{"compound": "Ba-Sr-Pd-Bi compound Ba2SrPd4Bi3", "space_group": "C222", "system": "Sn_Bi center (5-fold site), 1 in 9", "method": "DFT (r2SCAN)", "a-axis lattice constant [Å]": 6.913, "b lattice parameter [Å]": 6.909, "c lattice constant [Å]": 11.42, "mean dopant-site bond length (CN = 5) [Å]": 2.647, "volume change per atom [%]": -0.615}
{"compound": "calcium niobium oxide (Ca3Nb2O8)", "space_group": "C2/m", "method": "DFT (PBEsol)", "ΔEf [eV atom⁻¹]": -2.97}
{"compound": "MgNiSi", "space_group": "Pnma", "system": "Fe substituting for Ni, 1 in 8", "method": "DFT (r2SCAN)", "density of states N(E) averaged over approximately EF ± 0.4 eV [states/eV per atom]": 0.348}
{"compound": "PbO2", "space_group": "I4/m", "system": "(110) surface, 15.9 Å film", "method": "rSCAN", "E_vac − E_CBM [eV]": 7.28}
{"compound": "Ti-Ni-Cu compound TiNi2Cu", "space_group": "P4/mmm", "system": "(110) surface, 6.4 Å film", "method": "vdW-DF3-opt1", "remark": "doubtful: it includes the strain energy of another functional's geometry", "surface formation energy [J/m²]": 2.00}
{"compound": "ordered MoSi1.5Ge0.5", "space_group": "Amm2", "method": "MACE-MPA-0 (machine-learned potential)", "ΔEf [eV atom⁻¹]": -0.40}
{"compound": "Pb2CdO2I2", "space_group": "C2/m", "system": "sheet, 2 layers", "method": "hybrid DFT (HSE06)", "computed electronic band gap [eV]": 3.16}
{"compound": "ScCo4Al8", "space_group": "Immm", "system": "Cd substituting for Al (next to 5 Al, 4 Co and 1 Sc), 1 in 16", "method": "SOGGA", "remark": "doubtful: it includes the strain energy of another functional's geometry", "substitutional energy [eV]": 1.17}
{"compound": "Mg-Hf-Ga compound MgHf2Ga9", "space_group": "P4/mmm", "method": "MS1", "density of states N(E) averaged over approximately EF ± 0.4 eV [states/eV per atom]": 0.370}
{"compound": "Zn3V2O8", "space_group": "Cmce", "system": "Br substituting for O (4-fold site), 1 in 16", "method": "HISS", "computed energy gap between occupied and unoccupied states [eV]": 3.992, "net spin magnetisation per cell [μB]": 1, "largest on-site spin moment [μB]": 0.776}
{"compound": "Hf2FePtSb2", "space_group": "I-42d", "system": "(110) surface, 6.6 Å film", "method": "DFT (r2SCAN)", "remark": "doubtful", "net magnetization [Bohr magnetons per atom]": 0.22}
{"compound": "La6Al2NO", "space_group": "Fm-3m", "method": "hybrid DFT (HSE06)", "density of states N(E) averaged over approximately EF ± 0.4 eV [states/eV per atom]": 0.417}